First-principles data

Within r²SCAN, CaGa2Se4 (Cccm) is found to have an E_form of the lowest-energy stoichiometric antisite pair of 3.25 eV.
Within r²SCAN, β-Y2Si2O7 (C2/m) (remark: without LO-TO splitting) is found to have a highest phonon wavenumber at q = 0 (without LO–TO splitting) of 1081 cm-1.
Within G0W0 with spin-orbit coupling, Zn2Sn2SbP3 (C2) is found to have a theoretical band-gap energy of 0.97 eV.
Zr6Rh7Al16 (Fm-3m) was studied in r²SCAN, where its shear modulus equals 82 GPa and its elastic modulus (E) equals 208 GPa.
tetragonal Pb2HfTiO6 (I4mm) was studied in r²SCAN, where its D_calc equals 9.15 g/cc and its cohesive energy per atom equals 6.01 eV atom⁻¹.
orthorhombic Ca2Pd3Au4 (Fmmm) was studied in r²SCAN, where its average volume per atom equals 18.9 Å^3/atom.
Within r²SCAN, the trigonal CaMgPt2P2(101) surface (P-3m1) is found to have a WF of 3.86 eV.
Within r²SCAN, monoclinic Cu2HgSnSe2S2 (C2) is found to have a D_calc of 6.05 g/cc, an E_hull (compound itself excluded from the hull) of 21 meV atom⁻¹ and a cohesive energy per atom of 3.16 eV atom⁻¹.
monoclinic AgCdGaTe3 (Cm) was studied in r²SCAN, where its high-frequency dielectric constant ε∞ (r2SCAN) equals 9.72.
Within r²SCAN, the tetragonal Ti6TaRe2(001) surface (I4/mmm) is found to have a surface energy γ of 1.61 J m-2.
Within r2SCAN+rVV10, monoclinic Sc2Hf3Ge4 (P21/c) is found to have a magnetization M of 0.00 μ_B/atom.
Within r2SCAN+rVV10, half-Heusler MgAuSn is found to have a shear modulus of 33 GPa and an elastic modulus (E) of 87 GPa.
Within r²SCAN, triclinic Co3SnSi2 (P1) is found to have a shear modulus of 68 GPa and an elastic modulus (E) of 176 GPa.
Within r²SCAN, monoclinic GdDy3Ni4 (Pm) is found to have an average vacancy-set energy of 1.61 eV.
monoclinic BeSnAsP (Cc) was studied in r2SCAN+rVV10, where its shear modulus equals 51 GPa and its elastic modulus (E) equals 125 GPa.
Within r2SCAN+rVV10, rhombohedral Sn3Bi2Sb6 (R-3m) is found to have a shear modulus of 26 GPa and an elastic modulus (E) of 63 GPa.
Within r2SCAN+U+rVV10, the rhombohedral Cu3MgFe2O8(12-32) surface (R-3m) is found to have a surface energy γ of 1.62 J m-2.
the triclinic Cs2Ni(NO3)4(001) surface (P-1) was studied in HSE06, as a correction to r2SCAN+rVV10 (remark: about 0.6 eV less on a face of like energy), where its ionization energy I from DFT-HSE06 equals 7.37 eV and its EA (HSE06, most stable surface) equals 2.42 eV.
Within HSE06, monoclinic Na4P2S6 (C2/m) is found to have a theoretical band-gap energy of 3.87 eV.
monoclinic SrZn(SeO3)2 (P21/c) was studied in r²SCAN, where its magnetization M equals 0.00 μ_B/atom.
monoclinic KLaGeSe4 (P21) was studied in r2SCAN+rVV10, where its ΔEf equals -1.38 eV atom⁻¹.
Within r2SCAN+rVV10, tetragonal SrMg6Al2 (P4/mmm) is found to have a shear modulus of 25 GPa and an elastic modulus (E) of 63 GPa.
tetragonal ordered InAs0.5P0.5 (P-4m2) was studied in DD-r2SCANH with spin-orbit coupling, where its theoretical band-gap energy equals 0.90 eV.
monoclinic MnSb7As24Te48 (Cm) was studied in r2SCAN+rVV10, where its D_calc equals 5.92 g/cc, its E_hull (compound itself excluded from the hull) equals 27 meV atom⁻¹, its cohesive energy per atom equals 2.73 eV atom⁻¹ and its DOS at the Fermi level equals 0.16 per eV per atom.